Simulation summary

1. α-mercury sulfide, [1-100], [11-20] shear strain component = +1.5%: HSE06+D3 theoretical minimum direct band gap 2.603 eV, hole effective mass (harmonic mean over directions) 1.097 m₀, ΔE vs. the undeformed cell 0.187 meV/atom, τ 0.152 GPa [measured: unstrained HgS (α (cinnabar, hexagonal), P3121): band gap = 2.0 eV]
2. Sn3CuNi2 in R-3c: DFT-PBEsol incompressibility 118 GPa
3. RbBe4As3 in P4/mmm, with the lattice vectors of CsBe4As3: PBE0-1/3 theoretical minimum direct band gap 2.576 eV
4. CoIrNi2Cu2 in C2/m: DFT (r2SCAN) density of states within about 0.2 eV of the Fermi energy 0.829 states/eV per atom, spin polarization around the Fermi energy -50.56 %, largest on-site spin moment 2.013 μ_B
5. ZrPoTe in P63mc: r²SCAN+D3(BJ) density of states within about 0.2 eV of the Fermi energy 0.306 states/eV per atom
6. Al6N2P3As in P3m1, biaxially strained by +1% in the (0001) plane: LAK theoretical bandgap 0.20 eV
7. Fe10MnCo in P-1: DFT (r2SCAN) (remark: doubtful: the run may have ended in a false, metastable or unconverged electronic or spin state) formation enthalpy 0.01 eV per atom
8. InGaSbAs in Pmm2: hybrid DFT (HSE06) theoretical bandgap 0.23 eV